{"compound": "Mo", "space_group": "Im-3m", "system": "(111) slab, d_slab = 10.0 Å", "method": "PBE", "D(E) averaged from about 0.2 eV below to about 0.2 eV above EF [states/eV per atom]": 0.821}